At the ωB97M-V//ωB97X-D3(BJ) level, gaseous ReO2Cl2 (name: dichlorodioxorhenium) shows a cation energy change on optimisation from the neutral molecule's geometry of -0.51 eV and an energy of the relaxed anion relative to the anion at the neutral geometry of -0.39 eV.

At the ωB97M-V//ωB97X-D3(BJ) level, gaseous BF(NH2)2 (name: diaminofluoroborane) shows a cation energy change on optimisation from the neutral molecule's geometry of -0.10 eV.

According to ωB97M-V//ωB97X-D3(BJ), gaseous TiCl3(OtBu) (name: (tert-butoxo)trichlorotitanium) (remark: the ion is at best metastable) has a cation energy change on optimisation from the neutral molecule's geometry of -0.83 eV.

According to ωB97M-V//ωB97X-D3(BJ), gaseous HfPh(OMe)3 (name: trimethoxo(phenyl)hafnium) has an energy of the rearranged cation relative to the cation at the neutral geometry of -0.71 eV.

According to ωB97M-V//ωB97X-D3(BJ), gaseous SbH2(tBu) (name: (tert-butyl)dihydridoantimony) has a cation energy change on optimisation from the neutral molecule's geometry of -0.46 eV.

According to ωB97M-V//ωB97X-D3(BJ), gaseous TiCl3(NHtBu) (name: (tert-butylamido)trichlorotitanium) (remark: the ion is at best metastable) has a cation energy change on optimisation from the neutral molecule's geometry of -0.62 eV.

According to ωB97M-V//ωB97X-D3(BJ), gaseous Ir(C2H4) (name: (ethylene)iridium) has a cation energy change on optimisation from the neutral molecule's geometry of -0.05 eV.

According to ωB97M-V//ωB97X-D3(BJ), gaseous Fe(CO)3 (name: tricarbonyliron) has a cation energy change on optimisation from the neutral molecule's geometry of -0.63 eV.

According to ωB97M-V//ωB97X-D3(BJ), gaseous GeH2(OH) (name: dihydrido(hydroxo)germanium) has a cation energy change on optimisation from the neutral molecule's geometry of -1.05 eV and an energy of the relaxed anion relative to the anion at the neutral geometry of -0.72 eV.

According to ωB97M-V//ωB97X-D3(BJ), gaseous MoCl2(OEt) (name: dichloro(ethoxo)molybdenum) has a cation energy change on optimisation from the neutral molecule's geometry of -0.67 eV and an energy of the relaxed anion relative to the anion at the neutral geometry of -0.71 eV.

At the ωB97M-V//ωB97X-D3(BJ) level, gaseous InCl2(NSi2H6) (name: dichloro(disilylamido)indium) (remark: the ion is at best metastable) shows a cation energy change on optimisation from the neutral molecule's geometry of -0.67 eV.

According to ωB97M-V//ωB97X-D3(BJ), gaseous MoCpMe (name: (cyclopentadienyl)(methyl)molybdenum) has a cation energy change on optimisation from the neutral molecule's geometry of -0.27 eV and an energy of the relaxed anion relative to the anion at the neutral geometry of -0.15 eV.

At the ωB97M-V//ωB97X-D3(BJ) level, gaseous WOI (name: iodooxotungsten) shows a cation energy change on optimisation from the neutral molecule's geometry of -0.44 eV.

At the ωB97M-V//ωB97X-D3(BJ) level, gaseous AuBr2 (name: gold dibromide) (remark: a ground state's spin is unsure; the ion may have a lower form) shows an energy of the rearranged cation relative to the cation at the neutral geometry of -0.30 eV.

At the ωB97M-V//ωB97X-D3(BJ) level, gaseous VMe (name: methylvanadium) (remark: a structure keeps a stray imaginary mode) shows a cation energy change on optimisation from the neutral molecule's geometry of -0.03 eV.

According to ωB97M-V//ωB97X-D3(BJ), gaseous IrO2(OH) (name: hydroxodioxoiridium) has a cation energy change on optimisation from the neutral molecule's geometry of -0.41 eV and an energy of the relaxed anion relative to the anion at the neutral geometry of -0.37 eV.

At the ωB97M-V//ωB97X-D3(BJ) level, gaseous Si(NH2)(OMe)3 (name: aminotrimethoxysilane) shows a cation energy change on optimisation from the neutral molecule's geometry of -0.83 eV.

At the ωB97M-V//ωB97X-D3(BJ) level, gaseous InEt2 (name: diethylindium) shows a cation energy change on optimisation from the neutral molecule's geometry of -1.01 eV and an energy of the relaxed anion relative to the anion at the neutral geometry of -0.36 eV.

At the ωB97M-V//ωB97X-D3(BJ) level, gaseous n-C5H12 (name: pentane) shows a cation energy change on optimisation from the neutral molecule's geometry of -0.92 eV.

At the ωB97M-V//ωB97X-D3(BJ) level, gaseous SiH2(SH) (name: dihydrido(sulfanyl)silicon) shows a cation energy change on optimisation from the neutral molecule's geometry of -0.92 eV and an energy of the relaxed anion relative to the anion at the neutral geometry of -0.75 eV.

At the ωB97M-V//ωB97X-D3(BJ) level, gaseous Hthd (name: 2,2,6,6-tetramethyl-3,5-heptanedione (enol)) shows a cation energy change on optimisation from the neutral molecule's geometry of -0.32 eV.

According to ωB97M-V//ωB97X-D3(BJ), gaseous MoO2Cl(OMe) (name: chloro(methoxo)dioxomolybdenum) has a cation energy change on optimisation from the neutral molecule's geometry of -0.60 eV and an energy of the relaxed anion relative to the anion at the neutral geometry of -0.92 eV.

According to ωB97M-V//ωB97X-D3(BJ), gaseous CrO3 (name: chromium trioxide) (remark: spin-contaminated) has a cation energy change on optimisation from the neutral molecule's geometry of -0.58 eV.

According to ωB97M-V//ωB97X-D3(BJ), gaseous Co(acac)3 (name: tris(acetylacetonato)cobalt) has a cation energy change on optimisation from the neutral molecule's geometry of -0.40 eV and an energy of the relaxed anion relative to the anion at the neutral geometry of -1.52 eV.